DFT results

tetragonal La3O4At (space group P4/mmm) by SG4 (remark: without LO-TO splitting) -> highest optical phonon frequency at Γ 504 cm⁻¹
tetragonal ZrPS (space group P4/nmm) by SG4 -> ΔEf -1.4 eV/atom
tetragonal CaAuAlSi2 (space group I-4m2) by LAK -> cell volume per atom 19 Å³/atom
VWS3Se (space group P3m1), on the lattice of TaWS3Se by rVV10 -> calculated E_gap 0.0 eV
orthorhombic Ti2WMoS2Se6 (space group Pmm2), +2% biaxial strain in (010), no Poisson relaxation by r²SCAN+D3(BJ) -> average nearest-neighbor distance 2.504 Å, shortest W–neighbor distance in the first coordination shell 2.537 Å, longest W–neighbour distance in the first coordination sphere 2.548 Å
orthorhombic In2Al3As3Bi2 (space group Imm2) by GGA-PBEsol -> K0 53 GPa
monoclinic BaAuO2 (space group C2/m) by LDA (remark: doubtful: it includes the strain energy of another functional's geometry) -> ΔEf -1.8 eV/atom
tetragonal Sr2FeO2F2 (space group I4/mmm), -1.2% axial strain in the [110] direction by r²SCAN -> cell volume per atom 15 Å³/atom